Calculated properties

Zn₂GeON₂ (space group P6₃mc) by DFT (r2SCAN) -> bulk modulus 174 GPa
Zr₆CoAl₂(112̄0) slab (space group P6̄2m) by DFT (r2SCAN) -> surface energy 1.72 J/m²
Ca₅Bi₃O(0001) slab (space group P6₃/mcm) by DFT (r2SCAN) -> work function 3.22 eV
Li7W5O16 (space group P1) by r2SCAN+U+rVV10 -> bulk modulus 99 GPa
Hg₂InBi₅(110) slab (space group Cm) by RPBE -> surface energy 0.06 J/m²
Sc₆ReO₁₂ (space group R3̄) by DFT (r2SCAN) -> shear modulus 72 GPa, Young's modulus 190 GPa
Be8SnSi8Sb15 (space group C2) by HSEsol -> calculated band gap 0.00 eV
Sc₆SiS₄ (space group C2/m) by DFT (r2SCAN) -> volume 19.3 Å³ per atom
orthorhombic neodymium orthoferrite(001) slab by r2SCAN+U+rVV10 -> surface energy 1.66 J/m²
pseudocubic Si₃P₄(111) slab (space group P4̄3m) by DFT (r2SCAN) (remark: may be polar) -> surface energy 0.96 J/m²
Y₆Pd₂C(101̄) slab (space group C2/m) by learned potential, on a structure that it relaxed and DFT didn't -> adsorption energy of CO by a learned potential, on a structure that it relaxed and DFT didn't -3.38 eV
Pd₅Au₂Ga(114) slab (space group I4/mmm) by DFT (r2SCAN) -> work function 5.05 eV